crystal	space group	system	functional	electron affinity [eV]	experiment
zinc-blende CdTe	F-43m	(110) surface, 13.8 Å film	PBEsol	4.05	CdTe (F-43m): electron affinity = 4.4 eV (approximate value)
trigonal ordered Si0.5Ge0.5	P-3m1, no. 164	(11-20) surface, H-terminated 4.0 Å slab	PBE	2.85	-
cubic carbon	Fd-3m, no. 227	(110) surface, H-terminated 8.8 Å slab	r²SCAN+D3(BJ)-ATM	0.62	-
rhombohedral In2CS	R3m, no. 160	(11-20) surface, 11.5 Å thin film	PBE	4.44	-